Calculated properties

Pb3CdS4 (space group C2/m)
functional: DD-r2SCANH with spin-orbit coupling
theoretical band-gap energy: 1.02 eV

orthorhombic Ca3Hf2O7 (space group Cmc2_1, orthorhombic), ion: Mn2+
functional: r2SCAN+U, scaled to measurement
photoluminescence (PL) emission energy of divalent manganese from r2SCAN with a Hubbard U correction: 2.04 eV

hexagonal LaSb (space group P6_3/mmc, hexagonal)
functional: r2SCAN+rVV10
total magnetic moment per atom: 0.00 Bohr magnetons per atom

MnTa3O6 (space group C2/m)
functional: r²SCAN
rigidity modulus: 99 GPa
Young's modulus (Y): 258 GPa

rhombohedral Nd3YAl4O12 (space group R-3c, rhombohedral), (10-14) facet
functional: r²SCAN
surface energy: 1.72 J/m2

cubic Mn15TcN16 (space group Im-3m, cubic), (001) facet, slab: large
functional: r²SCAN
ΔE_H* (r2SCAN): -0.41 eV
ΔE_S* (r2SCAN): 0.26 eV
difference in adsorption energies (H minus S) at the r²SCAN level: -0.67 eV

NiSi2 (space group Fm-3m), anion: Si
functional: r²SCAN
reaction energy for hydrolysis to SiH4: -1.63 eV per H₂O

tetragonal Ag4PbMg2SnS8 (space group P-4, tetragonal), (103) facet
functional: r2SCAN+rVV10
remark: may be polar
surface energy: 0.60 J/m2

cubic LaYPb6 (space group Fm-3m, cubic)
functional: r²SCAN
formation enthalpy: -0.46 eV per atom

CaPbBi2Mn4Al2O16 (space group Pm)
functional: r2SCAN+U+rVV10
crystal density: 6.34 g/cc
energy relative to competing phases: 43 meV per atom

tetragonal SrY2Sc2Si2S (space group P4/nmm, tetragonal)
functional: r²SCAN
volume: 24.1 A^3/atom

tetragonal Cs2K2Ni3F10 (space group I4/mmm, tetragonal)
functional: r2SCAN+rVV10
largest atom-resolved magnetic moment: 1.68 Bohr magnetons
magnetization: 0.00 T
energy of the lowest non-ferromagnetic order relative to the ferromagnetic state: -98 meV per magnetic atom

monoclinic Cu11Au7Si2 (space group Cm, monoclinic), (111) facet
functional: r²SCAN
surface energy: 1.20 J/m2

orthorhombic BiScSe3 (space group Pnma, orthorhombic)
functional: HSE06
theoretical band-gap energy: 1.69 eV

hexagonal Sc2AsS (space group P6_3/mmc, hexagonal), (10-10) facet
functional: r²SCAN
ΔE_ads of undissociated NH3 at the r²SCAN level: -1.20 eV

cubic NaCu3Mn4O12 (space group Im-3, cubic)
functional: r²SCAN
rigidity modulus: 112 GPa
Young's modulus (Y): 289 GPa